Task: estimate the r2SCAN+rVV10//rev-vdW-DF2 result for COOH adsorbed on Rh(111) precovered with 1.9 acac per nm² (1.57 nm² cell, acac: acetylacetonate) (remark: the same calculation in rev-vdW-DF2 missed its lab check on clean surfaces; the slab's lower magnetic state isn't used).
Answer: formation energy (against H2O(g), CH4(g) and H2(g)) 0.85 eV

Task: estimate the PBEsol on rescaled r2SCAN geometries result for cleavage along the (111) plane of cubic aluminum arsenide (AlAs) (space group F-43m) (cut with steps, periodic cell with sides 8.03 and 8.03 Å and included angle 60°) (remark: not checked against measurements; may depend on the slab's thickness).
Answer: relaxed work of separation (both faces together, for the lowest structure found in r2SCAN) 1.839 J/m²

Q: What does DFT-r2SCAN give for Pt on Li's site in ferroelectric LiTaO3 (space group R3c)?
A: The Bader charge of the Pt atom (defect charge +6) is 2.00 e, the Bader charge of the Pt atom (defect charge +5) is 1.91 e, the Bader charge of the Pt atom (defect charge +4) is 1.79 e, the Bader charge of the Pt atom (defect charge +3) is 1.60 e, the Bader charge of the Pt atom (defect charge +1) is 0.89 e and the Bader charge of the Pt atom (defect charge -1) is 0.13 e.

Q: What does PBE0-D3(BJ)//ωB97X-D3(BJ) give for the pre-reaction complex of the gas-phase protolysis Hf(OH)2Cl2 + H2O → Hf(OH)3Cl + HCl (calculated as a singlet) (remark: not checked against measurements)?
A: The enthalpy at 298 K relative to the separated reactants is -58.4 kJ/mol.

Task: estimate the r2SCAN molecular dynamics result for one impact of a neutral 50 eV Ar atom on pristine Si0.5Ge0.5(100) in the p(2×2) asymmetric-dimer configuration (incidence along the surface normal, impact parameter 0.68 Å with respect to Ge at 4.4 Å depth and 1.25 Å with respect to Si at 5.8 Å depth, surface temperature 0 K, depth counted downward from the top host atom) (remark: one trajectory, not a mean).
Answer: kinetic energy of the slab (at 536.8 fs) 3.98 eV

Task: estimate the DFT-HSE06 result for a Hf monovacancy in ordered Hf0.5Zr0.5O2 (space group Pc) (overall spin moment 1 μB when the defect charge is -1, 0 μB when it is -2) (remark: such values missed their lab check).
Answer: relaxation energy (charge -1, from the geometry of charge -2) 1.49 eV, Huang Rhys factor (charge -1, from the geometry of charge -2) 36, effective phonon energy (charge -1, along the -1/-2 configuration coordinate) 37 meV, relaxation energy (charge -2, from the geometry of charge -1) 1.59 eV, Huang Rhys factor (charge -2, from the geometry of charge -1) 36 and effective phonon energy (charge -2, along the -1/-2 configuration coordinate) 40 meV

Q: What does PBEsol on HSE06 geometries give for a complex of a substitutional Ca impurity at the Al site and a substitutional Y impurity at the Al site in α-aluminum oxide (charge 0, spin 1/2, about C1 symmetry, nucleus: Al with 6 O at 1.81 to 1.98 Å, 1.96 Å from the atom with the most spin)?
A: The net spin on the atom (in its Voronoi cell) is -0.005 electrons.

Q: What does LAK on r2SCAN geometries give for a Zn atom (bonded to 4 O; 2.48 Å from the defect) at interstitial H (charge -1; as a hydroxyl; nearest metals Zn at 2.5 Å, Zn at 2.6 Å, In at 2.8 Å, Ga at 3.0 Å and In at 3.2 Å) in amorphous In-Ga-Zn-O (In:Ga:Zn = 2:1:3) (remark: such values missed their lab check; a learned potential made the glass; it may ionize in a larger cell; metals trap two of the electrons, and in HSE06 such forms are almost never as stable as charge +1; includes a lasting rearrangement of the glass)?
A: The quadrupole coupling C_Q of ⁶⁷Zn is 23.9 MHz.

Q: What does RPBE on r2SCAN geometries give for Cd diffusion by exchange with a vacancy in orthorhombic dinickel silicide (Ni2Si) (space group Pnma) (at a Ni lattice site with a paired Ni vacancy, cell axes ordered b < a < c, rich limits bounded by the pure elements or by spontaneously forming vacancies, no competing compounds included) (remark: the same calculation in r2SCAN missed its lab check; diffusion in real samples may be far faster)?
A: The activation energy of diffusion with equilibrium vacancies (Ni-rich) is 2.06 eV and the activation energy of diffusion with equilibrium vacancies (Si-rich) is 1.29 eV.

Q: What does binary-encounter-Bethe (BEB) theory on G0W0 levels//ωB97X-D3(BJ) give for gaseous AlH2(PH3) (name: dihydrido(phosphine)aluminium) (remark: not checked against measurements)?
A: The total electron-impact ionization cross section at 50 eV is 10.1 Å², the total electron-impact ionization cross section at 70 eV is 9.78 Å², the total electron-impact ionization cross section at 100 eV is 8.84 Å², the total electron-impact ionization cross section at 200 eV is 6.33 Å², the total electron-impact ionization cross section at 500 eV is 3.43 Å² and the total electron-impact ionization cross section at 1000 eV is 2.01 Å².

Q: What does DFT-HSE06 give for the C-on-Si substitutional center near the interface of SiO2 with the polar basal planes of 4H-SiC (depth 1.3 Å in a-SiO2 from interface 2 with the C face (000-1) of 4H-SiC, site with 4 O neighbours) (remark: one site in one model)?
A: The net spin moment (charge state 0) is 0.00 μB, the length of the C atom's shortest bond, to O (charge state 0) is 1.369 Å and the intrinsic atomic orbital (IAO) charge of the C atom (charge state 0) is 0.77 e.

Task: estimate the DFT-r2SCAN result for an O atom (bonded to 2 In, 1 Ga and 1 Zn; to 1 In, 1 Ga and 1 Zn without the defect; 3.74 Å from the defect) at interstitial H (charge -1; as a hydroxyl; nearest metals Zn at 2.4 Å, In at 2.5 Å, In at 2.5 Å, Ga at 2.7 Å and Ga at 2.7 Å) in amorphous In-Ga-Zn-O (In:Ga:Zn = 2:3:1) (remark: such values missed their lab check; a learned potential made the glass; metals trap two of the electrons, and in HSE06 such forms are almost never as stable as charge +1).
Answer: quadrupole coupling C_Q of ¹⁷O -4.25 MHz and field-gradient asymmetry η 0.56

Task: estimate the LDA on r2SCAN+rVV10 geometries result for a shorted MIM capacitor with a wurtzite Al0.67Sc0.33N(0001) dielectric and Mo(110) electrodes (8 cation planes thick, ordered alloy with zigzag chains of the rarer cation, bcc Mo strained to fit the film, abrupt single-domain model, with Sc in place of all the outermost cations at its top interface, at the bottom electrode) (remark: the same calculation in r2SCAN+rVV10 missed its lab check; carriers spilled into the film in r2SCAN+rVV10, so barriers and fields reflect a pinned band edge, not the interface; includes any change in the interface's bonding).
Answer: change in the electron barrier on polarization switching (pointing away from the electrode minus toward it) -0.55 eV

Task: estimate the DFT (LDA) result for the anatase polymorph of TiO2 with substitution of 1 Ti by W and 2 O by N in every 16 formula units (minimum-energy configuration among those sampled, fully optimized, Pm symmetry, axes as in undistorted anatase, ordered a ≤ b) (remark: not checked against measurements; includes local shifts around the defects).
Answer: mean polar displacement of Ti along a 0.000 Å, mean polar displacement of Ti along b 0.000 Å, mean polar displacement of Ti along c 0.002 Å and ionic polarization from formal charges 4.1 μC/cm²

Task: estimate the LAK on r2SCAN geometries result for a Ga atom (bonded to 4 O at 1.80 to 1.94 Å) (the lower in coupling of 2 such) in amorphous In-Ga oxide (In:Ga = 1:5) (defect-free, quenched sample 5) (remark: such values missed their lab check; a learned potential made the glass).
Answer: quadrupole coupling C_Q of ⁷¹Ga 18.6 MHz

Q: What does PBEsol ΔSCF on r2SCAN+rVV10 geometries give for a C atom (bonded to H and 3 F) of intact adsorbed CHF3 on clean, distorted cubic TaN(100) surface (adsorbed at an areal density of 0.65/nm²) (remark: not checked against measurements; the thin slab distorts; the surface is metastable, as it has a lower form; the slab is probably too thin, so it may be 0.4 eV off)?
A: The core-level C 1s binding-energy shift (relative to C bonded to H and 3 F in gaseous CHF3, after adding the adsorbate-free surface's work function) is -2.78 eV.

Task: estimate the ωB97M-V/C-PCM//B3LYP-D4 with no outer waters and a literature proton hydration energy result for the equilibrium [Ce(NO3)(H2O)8]³⁺ ⇌ [Ce(NO3)(OH)(H2O)6]²⁺ + H2O + H⁺ in aqueous solution (ligand, in any protonation state: nitrate) (remark: the same calculation in ωB97M-V/SMD missed its lab check).
Answer: pKa at 25 °C -23.1

Task: estimate the ωB97M-V//ωB97X-D3(BJ) result for gaseous Fe(CO)2(thf) (name: dicarbonyl(tetrahydrofuran)iron) (remark: not checked against measurements; spin-contaminated).
Answer: adiabatic ionization energy 5.44 eV

Task: estimate the PBEsol on r2SCAN geometries result for a substitutional Sc impurity at the Si site in orthorhombic zirconium disilicide (ZrSi2) (space group Cmcm) (lowest-energy inequivalent site, rich limits bounded by the elemental phases or spontaneous vacancy formation, competing compounds not considered) (remark: not checked against measurements).
Answer: solution energy (Zr-rich, Sc from bulk Sc) -0.25 eV and solution energy (Si-rich, Sc from bulk Sc) 0.89 eV

Task: estimate the rev-vdW-DF2 result for adsorbed HCOO on chd-precovered (1.2 nm⁻²) Ru(10-15) (1.69 nm² cell, chd: 1,3-cyclohexadiene) (remark: this method missed its lab check on clean surfaces).
Answer: formation energy (against H2O(g), CH4(g) and H2(g)) 0.21 eV

Task: estimate the DFT-HSE06 result for tetragonal (P42/nmc) ZrO2 with Y on 6.25% of the cation sites and Cl on 3.12% of the anion sites (stress-free, one quasi-random Zr30Y2O62Cl2 cell) (remark: not checked against measurements; the tetragonal cell is distorted, and is tetragonal only on average).
Answer: calculated band gap (counting any defect levels) 5.26 eV

Task: estimate the DFT-HSE06 result for a substitutional Au impurity at the Ga site in zincblende gallium antimonide (remark: an unsure finite-size correction; spin-orbit coupling matters here, and is left out; may be too deep; less sure for a partly filled d or f shell).
Answer: transition level above valence band (0/-1) 0.25 eV, transition level below conduction band (0/-1) 0.63 eV, transition level above valence band (-1/-2) 0.51 eV and transition level below conduction band (-1/-2) 0.37 eV

Q: What does transition-state theory on r2SCAN+rVV10 give for the reaction Zn-O + H2S → Zn-SH + H-O of one molecule with one Zn-O bond in InGaZnO4 with an amorphous structure (bond length 1.92 Å (representative site), attacked Zn bonded to 4 O, leaving O bonded to 1 Ga, 1 Zn and 1 In, angles to the bond 110° and 113°) (remark: not checked against measurements; a learned potential made the glass; other bonds change too; no tunnelling or back reaction)?
A: The log10 of the prefactor in s⁻¹ (including the zero-point term, 25 °C) is 14.0, the log10 of the prefactor in s⁻¹ (including the zero-point term, 400 °C) is 13.4 and the log10 of the prefactor in s⁻¹ (including the zero-point term, 900 °C) is 13.3.

Task: estimate the r2SCAN+rVV10 result for the band of the Si-O stretch of OH bonded to Si (mixed with the bend of OH bonded to Si; motion of the slab's own bonds; the lower in wavenumber of 2 such; one mode per cell) at the reacting site before the step O-MoOCl3* + H2S → O-MoOCl2(SH)* + HCl (earlier: MoOCl4 binds at O-H and loses Cl as HCl) on α-cristobalite SiO2(101) surface with 4.9 single silanol groups per nm² (1.6 nm² surface cell).
Answer: mean length of the stretching bonds 1.633 Å and Cartesian force constant between the bond's two atoms (along the bond) 25.4 eV/Å²